- beta1-Cu3Al (space group Fm-3m), (110) surface: DFT-r2SCAN work function 4.82 eV